Calculated properties

Within LAK on r²SCAN geometries, an O atom (bonded to 3 In; 2.95 Å from the defect) at an O vacancy holding one H (charge -1; as H on metal; the missing O was bonded to 4 In; nearest metals In at 1.9 Å, In at 2.0 Å, In at 2.5 Å, In at 2.7 Å and Ga at 3.6 Å) in amorphous InGaZnO4 of low density (5.53 g/cm³) (remark: such values missed their lab check; a learned potential made the glass; metals trap two of the electrons, and in HSE06 such forms are almost never as stable as charge +1; includes a lasting rearrangement of the glass) is found to have a ¹⁷O C_Q of 3.24 MHz.